## amorphous InGaZnO_x (In/Ga/Zn molar ratio 3/2/1), In atom (bonded to 6 O at 2.12 to 2.49 Å) (the higher in coupling of 2 such), defect-free, quenched sample 3
r2SCAN results
remark: such values missed their lab check, which had only other elements; a learned potential made the glass; the sign means little, as η is near 1
¹¹⁵In quadrupolar coupling constant C_Q: 221 MHz
electric field gradient asymmetry parameter: 0.92

## amorphous In-Zn oxide (In:Zn = 2:1), In atom (bonded to 5 O at 2.08 to 2.18 Å), defect-free, quenched sample 6
HSE06 on r²SCAN geometries results
remark: such values missed their lab check, which had only other elements; a learned potential made the glass
¹¹⁵In quadrupolar coupling constant C_Q: -143 MHz

## indium gallium oxide (amorphous, 3 In per 1 Ga), In atom (with a share of the trapped electrons; neighbours O at 2.08, 2.11, 2.13 and 2.28 Å; nearest metal In at 2.94 Å; 1.83 Å from the defect) at an O vacancy (charge 0; the missing O was bonded to 3 In; nearest metals In at 1.6 Å, In at 1.8 Å, In at 2.3 Å, Ga at 3.6 Å and In at 3.8 Å)
LAK on r²SCAN geometries results
remark: such values missed their lab check, which had only other elements; a learned potential made the glass; the sign means little, as η is near 1
¹¹⁵In quadrupolar coupling constant C_Q: -131 MHz
electric field gradient asymmetry parameter: 0.82

## indium gallium oxide (amorphous, 2 In per 1 Ga), In atom (bonded to 5 O; 3.21 Å from the defect) at an O vacancy (charge 0; the missing O was bonded to 1 In and 2 Ga; nearest metals In at 1.5 Å, Ga at 1.9 Å, In at 3.2 Å, Ga at 3.2 Å and Ga at 3.4 Å)
r2SCAN results
remark: such values missed their lab check, which had only other elements; a learned potential made the glass; includes a lasting rearrangement of the glass
¹¹⁵In quadrupolar coupling constant C_Q: -204 MHz
electric field gradient asymmetry parameter: 0.27